crystal & space group & functional & result \\
\hline
orthorhombic lanthanum chromium oxide & Imma & r²SCAN+U shifted to the HSE06 gap & refractive index at long wavelengths 2.17; electronic permittivity 4.72; refractive index at 589 nm 2.22; birefringence at long wavelengths 0.037; birefringence at 589 nm 0.038; Abbe number 35 \\
triclinic C$_{12}$H$_{8}$F$_{2}$N$_{2}$O$_{2}$ & P$\bar{1}$ & r²SCAN+rVV10 shifted to the HSE06 gap & refractive index at long wavelengths 1.84; electronic permittivity 3.38; refractive index at 589 nm 1.93; birefringence at long wavelengths 0.586; birefringence at 589 nm 0.705; Abbe number 11 \\
tetragonal Eu$_{2}$Be$_{2}$SiO$_{7}$ & P$\bar{4}$2$_{1}$m & r²SCAN shifted to the HSE06 gap & refractive index at long wavelengths 1.85; electronic permittivity 3.43; refractive index at 589 nm 1.90; birefringence at long wavelengths 0.095; birefringence at 589 nm 0.127; Abbe number 18 \\
orthorhombic Na$_{2}$GeOS$_{2}$ & Cmc2$_{1}$ & r²SCAN shifted to the HSE06 gap & refractive index at long wavelengths 1.87; electronic permittivity 3.50; refractive index at 589 nm 1.92; birefringence at long wavelengths 0.199; birefringence at 589 nm 0.228; Abbe number 23 \\
monoclinic PbHgMn$_{2}$Cl$_{8}$ & P2/m & r²SCAN+U+rVV10 shifted to the HSE06 gap & refractive index at long wavelengths 1.98; electronic permittivity 3.91; refractive index at 589 nm 2.04; birefringence at long wavelengths 0.029; birefringence at 589 nm 0.030; Abbe number 20 \\
orthorhombic Bi$_{2}$GaTaO$_{7}$ & Imma & r²SCAN shifted to the HSE06 gap & refractive index at long wavelengths 2.39; electronic permittivity 5.71; refractive index at 589 nm 2.49; birefringence at long wavelengths 0.099; birefringence at 589 nm 0.121; Abbe number 19 \\
Zn2GeSiAs4 & I-42m & r²SCAN shifted to the HSE06 gap & refractive index at long wavelengths 3.53; electronic permittivity 12.5; refractive index at 589 nm 3.52; birefringence at long wavelengths 0.001; birefringence at 589 nm 0.582; onset of direct absorption at 1 per μm 0.61 eV \\
tetragonal LaCu$_{2}$ScO$_{2}$Se$_{2}$ & P4mm & r²SCAN shifted to the HSE06 gap & refractive index at long wavelengths 2.75; electronic permittivity 7.58; refractive index at 589 nm 3.17; birefringence at long wavelengths 0.085; birefringence at 589 nm 0.308; onset of direct absorption at 1 per μm 2.10 eV \\
C13H14BN3O & P1 & r²SCAN+rVV10 shifted to the HSE06 gap & refractive index at long wavelengths 1.66; electronic permittivity 2.76; refractive index at 589 nm 1.69; birefringence at long wavelengths 0.189; birefringence at 589 nm 0.208; Abbe number 36 \\
Cs5NaCl6 & C2/m & r²SCAN+rVV10 shifted to the HSE06 gap & refractive index at long wavelengths 1.59; electronic permittivity 2.53; refractive index at 589 nm 1.61; birefringence at long wavelengths 0.001; birefringence at 589 nm 0.001; Abbe number 48 \\
orthorhombic Gd$_{2}$(CN$_{2}$)NBr & Cmmm & r²SCAN shifted to the HSE06 gap & refractive index at long wavelengths 2.24; electronic permittivity 5.02; refractive index at 589 nm 2.33; birefringence at long wavelengths 0.135; birefringence at 589 nm 0.146; Abbe number 19 \\
monoclinic C$_{4}$H$_{4}$N$_{4}$O & P2$_{1}$/c & r²SCAN+rVV10 shifted to the HSE06 gap & refractive index at long wavelengths 1.64; electronic permittivity 2.67; refractive index at 589 nm 1.66; birefringence at long wavelengths 0.195; birefringence at 589 nm 0.206; Abbe number 41 \\
triclinic C$_{14}$H$_{16}$O$_{4}$S & P$\bar{1}$ & r²SCAN+rVV10 shifted to the HSE06 gap & refractive index at long wavelengths 1.74; electronic permittivity 3.04; refractive index at 589 nm 1.78; birefringence at long wavelengths 0.243; birefringence at 589 nm 0.281; Abbe number 27 \\
K2ScPuTe4 & P2/m & r²SCAN+rVV10 shifted to the HSE06 gap & refractive index at long wavelengths 2.55; electronic permittivity 6.48; refractive index at 589 nm 2.85; birefringence at long wavelengths 0.283; birefringence at 589 nm 0.515; onset of direct absorption at 1 per μm 1.92 eV \\
orthorhombic Ba$_{2}$MgBiSb & Cmc2$_{1}$ & r²SCAN+rVV10 shifted to the HSE06 gap & refractive index at long wavelengths 3.10; electronic permittivity 9.60; refractive index at 589 nm 4.09; birefringence at long wavelengths 0.059; birefringence at 589 nm 0.250; onset of direct absorption at 1 per μm 1.37 eV \\
Ca2CdIrO6 & R-3 & r²SCAN shifted to the HSE06 gap & refractive index at long wavelengths 2.44; electronic permittivity 5.95; refractive index at 589 nm 3.02; birefringence at long wavelengths 0.052; birefringence at 589 nm 0.294; onset of direct absorption at 1 per μm 2.12 eV \\